Simulation summary

Crystal & Case & Theory & Largest C-Ge-C angle [degrees] \\
\hline
gaseous GeMe3Br⁺ & doublet, cation of: bromotrimethylgermane & ωB97X-D3(BJ) & 124 \\